Computed values

According to OFR2, neutral In on the Pt site (In<sub>Pt</sub>) (site 2 of 4) in tetragonal Ti<sub>2</sub>Pt<sub>9</sub>In [No. 123] (24-atom supercell, elemental reference states) (remark: doubtful: it includes the strain energy of another functional's geometry) has a defect formation energy of 0.8 eV.

According to PBEsol, a Sb dopant on an Al site (Sb<sub>Al</sub>) (site 1 of 2) in D022 TaAl<sub>3</sub> [No. 139] (1-in-27 replacement) has a ΔE<sub>sub</sub> of 2.1 eV.